Calculated properties

At the r2SCAN level, Cu1 O7 S2 (P-1) (at 3 gigapascals) (remark: doubtful) shows a mean electron mass of 3.28 electron masses. At the r2SCAN level, Ca1 Mg1 S2 (Pmmn) shows a mean electron mass of 0.54 electron masses. According to LDA, an isolated sheet of Sb3 Sc1 Se4 Te2 has a mean electron mass of 0.18 electron masses. At the AM05 level, Br5 Cu1 Li4 (R3m) (-1% axial strain in the [11-20] direction) shows a mean electron mass of 0.36 electron masses. According to PBEsol, Cd1 Ga1 In1 O4 (R3m) (using the InGaZnO4 cell parameters) has a mean electron mass of 0.19 electron masses. At the PBEsol level, Ga2 N7 Sc3 Y2 (R3m) (-2.4% (0001) biaxial strain) (remark: doubtful: the gap is so narrow that the bands may be inverted) shows a mean electron mass of 0.29 electron masses. At the SG4 level, I4 In2 Sn1 (C2/m) (remark: doubtful) shows a mean electron mass of 0.39 electron masses. At the PBEsol level, Al5 In1 N6 (P3m1) (-3% equibiaxial strain in (0001), other strain components zero) shows a mean electron mass of 0.43 electron masses. At the r2SCAN-L level, Mg2RuH6 (Fm-3m) (at 6 GPa) shows a mean electron mass of 0.75 electron masses. At the BLYP level, Ba2 Cd1 O3 (Pnma) shows a mean electron mass of 0.36 electron masses. According to TASK, Mn3 O6 W1 (R-3) (-1% axial strain in the [11-20] direction) (remark: not the ground state; doubtful) has a mean electron mass of 1.16 electron masses. According to WC, Mg1 O8 Sb4 (P-1) (using the MgBi4O8 cell parameters) has a mean electron mass of 0.94 electron masses. According to TASK, As1 Li2 S4 Tl1 (I-42m) (+1.5% (100) biaxial strain) has a mean electron mass of 0.94 electron masses. At the PBEsol+D3(BJ) level, C22H10Cl4N2 (P-1) (at 1 gigapascals) shows a mean electron mass of 1.97 electron masses. At the MGGAC level, C8H6Se2 (P21/c) (at 3 gigapascals) (remark: doubtful) shows a mean electron mass of 1.78 electron masses. According to SG4, Rb2 Sn2 Sr1 Te4 (C2/m) has a mean electron mass of 0.24 electron masses. At the LDA level, Al1 In1 Se6 Zn3 (R3) shows a mean electron mass of 0.13 electron masses. According to r2SCAN, CaC2-III has a mean electron mass of 0.52 electron masses. At the LDA level, monoclinic benzene (C6H6) (P21/c) (at 0.5 GPa) shows a mean electron mass of 1.12 electron masses. At the SCAN+rVV10 level, Cs8 S1 Se1 Te2 (P2/m) (using the Rb8SeSTe2 cell parameters) shows a mean electron mass of 0.33 electron masses. According to PBEsol, Mg4 Se1 Te4 Zn1 (Cm) has a mean electron mass of 0.16 electron masses. According to GLLB-SC, O1 Se1 Ti1 (P31) has a mean electron mass of 1.68 electron masses. At the MS2 level, Nb2 O8 Pb3 (R-3m) (using the Ba3Nb2O8 cell parameters) shows a mean electron mass of 1.61 electron masses. According to r2SCAN, BaCaV2O7 (C2) (remark: doubtful) has a mean electron mass of 3.23 electron masses.